compound & case & theory & remark & d(outermost film cations–first electrode plane) [Å] & vertical buckling in the electrode's terminating layer at the interface [Å] & net charge of the nearer electrode half by Bader partitioning, normalised to interface area [e/nm²] & mean QTAIM charge of the outermost N atoms in the film [e] & greatest out-of-plane protrusion of the film's N atoms past its interfacial cation layer [Å] \\
\hline
short-circuited TaC(111)/wz-Al$_{0.75}$Y$_{0.25}$N(0001)/TaC(111) heterostructure with each electrode terminated by its C plane & 8 cation monolayers, zigzag-chain minority-cation order, rs-TaC epitaxially strained to the film, abrupt interfaces, single-domain state, values for the interface that P points away from & r2SCAN+rVV10 & not checked against measurements; the electrode is strained by up to 6.2% & 1.91 & 0.14 & 1.58 & -1.83 & 0.58 \\